DFT results

When LaTa3O9 (perovskite) is measured, the band gap is 3.87 eV.
Task: estimate the HSE06 hybrid DFT result for LaTa<sub>3</sub>O<sub>9</sub> (P2<sub>1</sub>/m).
Answer: calculated band-gap energy 5.21 eV

Measurements on Mg0.5Zn0.5O (alloy) find a band gap of 4.5 eV (film).
Q: What does HSE06 hybrid DFT give for MgZnO<sub>2</sub> (P3m1)?
A: The calculated band-gap energy is 3.54 eV.

Q: What does DD-RSH-CAM with spin-orbit coupling give for Hg<sub>2</sub>SnS<sub>4</sub> (I-42m)?
A: The calculated band-gap energy is 2.04 eV.

Q: What does HSE06 hybrid DFT give for MgPdTe (F-43m)?
A: The calculated band-gap energy is 0.00 eV.

Q: What does HSE06 hybrid DFT give for Bi<sub>2</sub>ScS<sub>4</sub>Cl (C2/m)?
A: The calculated band-gap energy is 2.52 eV.

Task: estimate the r2SCAN meta-GGA result for CaLaCrMoO6 (Pc).
Answer: calculated band-gap energy 0.22 eV

Q: What does HSE06 hybrid DFT give for MgZr<sub>2</sub>O<sub>5</sub> (Cmcm)?
A: The calculated band-gap energy is 6.04 eV.

Q: What does HSE06 hybrid DFT give for KNbO(P<sub>2</sub>O<sub>7</sub>) (P2<sub>1</sub>/c)?
A: The calculated band-gap energy is 5.19 eV.

Task: estimate the HSE06+D3 result for Cd<sub>2</sub>SeS (I-42d).
Answer: calculated band-gap energy 1.85 eV

Task: estimate the G0W0 with spin-orbit coupling result for In<sub>2</sub>GeTe (I-42d).
Answer: calculated band-gap energy 0.28 eV

Q: What does HSE06 hybrid DFT give for FeAs4 (P21/c)?
A: The calculated band-gap energy is 1.51 eV.

Task: estimate the r2SCAN meta-GGA result for Rh<sub>6</sub>Sn<sub>4</sub>B (P6<sub>3</sub>/mmc).
Answer: calculated band-gap energy 0.00 eV

Q: What does r2SCANh give for CaBiTaO<sub>5</sub> (P2<sub>1</sub>)?
A: The calculated band-gap energy is 4.40 eV.

Q: What does GW (G₀W₀@r2SCAN) give for HgGa4As4Se (R3m) (start: r²SCAN)?
A: The calculated band-gap energy is 0.99 eV.

Task: estimate the HSE06 hybrid DFT result for Rb<sub>3</sub>NaRu<sub>2</sub>O<sub>8</sub> (P-3m1).
Answer: calculated band-gap energy 2.61 eV

Q: What does G0W0 with spin-orbit coupling give for NaNbN<sub>2</sub> (R-3m)?
A: The calculated band-gap energy is 1.80 eV.